DFT results

Q: What does DFT (r2SCAN) give for nickel dioxide (Pnnm, orthorhombic)?
A: The shear modulus is 133 GPa and the Young's modulus is 336 GPa.

Q: What does r2SCAN+rVV10 give for As1 Se1 Ta1 (Immm, orthorhombic)?
A: The shear modulus is 64 GPa and the Young's modulus is 164 GPa.

Task: estimate the DFT (r2SCAN) result for MgZn2O3 (P3m1).
Answer: shear modulus 45 GPa and Young's modulus 122 GPa

Task: estimate the DFT (r2SCAN) result for Sr4LaIr (I4/m).
Answer: shear modulus 12 GPa and Young's modulus 28 GPa